Formula  Symmetry  Theory  Result
CrMgCl4  C2/c  r2SCAN+U+rVV10  nearest neighbours (Cr–Cl) 2.39 Å; nearest neighbours (Mg–Cl) 2.46 Å
Ga2CdCl4  Pbam  r2SCAN+rVV10  electron density of states mass 1.7 m_e; effective density of conduction states at 300 K 5.5e+19 per cm³; distance to the next conduction band 0.00 eV; hole mass 1.3 m_e; hole density of states mass 2.0 m_e; effective density of valence states at 300 K 7.1e+19 per cm³
Li3NaGeO4  I41/a  DFT-r2SCAN  elastic constant (C16) -6.0 GPa
Zr5Si2Bi  I4/mcm  DFT-r2SCAN  volume 21 Å³/atom
EuNi2  Fd-3m  DFT-r2SCAN  interband ε2 (0.5 eV) 33; interband ε2 (0.75 eV) 34; interband ε2 (1 eV) 44; interband ε2 (1.25 eV) 41; interband ε2 (1.5 eV) 26; interband ε2 (2 eV) 22
barium bromosilicate  C2/c  r2SCAN+rVV10 shifted to the HSE06 gap  onset of direct absorption at 1 per μm 6.03 eV; computed onset above band gap 0.24 eV; onset of direct absorption at 10 per μm 6.44 eV; direct absorption at 589 nm 0.00 per μm; efficiency of an ideal solar cell 0.5 μm thick by direct absorption 0.0 %
Ni2ZrP2  I4/mmm  DFT-r2SCAN  mean Bader charge (Zr) 1.68 e; mean Bader charge (Ni) -0.03 e; mean Bader charge (P) -0.81 e
KCaPO4  Pnma  DFT-r2SCAN  electron mass (along b) 0.53 m_e; electron mass (along a) 0.64 m_e; electron mass (along c) 0.66 m_e
Sn2CaSe4  Cmcm  r2SCAN+rVV10  electrons per atom (filled shells, Sn 5s) 1.6; band centre from the Fermi level (filled shells, Sn 5s) -6.92 eV; electrons per atom (filled shells, Sn 5p) 1.9; electrons per atom (filled shells, Se 4p) 4.7; band centre from the Fermi level (filled shells, Se 4p) -3.04 eV
GaZn2Fe  I4/mmm  DFT-r2SCAN  largest spin moment within a sphere 2.25 μB
InYBa  P4/nmm  DFT-r2SCAN  plasma frequency 0.79 eV; rms Fermi velocity 2.10 ×10⁵ m/s; resistivity times mean free path 192 ×10⁻¹⁶ Ω m²; lowest plasma frequency 0.67 eV; highest plasma frequency 0.99 eV; resistivity times mean free path along best axis 153 ×10⁻¹⁶ Ω m²
cobaltic sulfate  Pbcn  r2SCAN+U shifted to the HSE06 gap  computed onset above band gap 0.08 eV; onset of direct absorption at 10 per μm 2.71 eV; direct absorption at 589 nm 0.00 per μm; efficiency of an ideal solar cell 0.5 μm thick by direct absorption 10.2 %
CrTiTe4  P2/m  r2SCAN+rVV10  computed band gap with spin-orbit coupling 0.00 eV
Hf3Pd2In3  P-62m  DFT-r2SCAN  states at Fermi level with spin-orbit coupling 0.56 per eV per atom
CuLaBaO3  Cmcm  r2SCAN shifted to the HSE06 gap  onset of direct absorption at 1 per μm 3.96 eV; computed onset above band gap 0.18 eV; onset of direct absorption at 10 per μm 4.47 eV; direct absorption at 589 nm 0.00 per μm; efficiency of an ideal solar cell 0.5 μm thick by direct absorption 0.1 %
FrCoCl3  P63/mmc  r2SCAN+U+rVV10 shifted to the HSE06 gap  refractive index at long wavelengths 1.77; electronic permittivity 3.13; refractive index at 589 nm 1.79; birefringence at long wavelengths 0.025; birefringence at 589 nm 0.027; Abbe number 43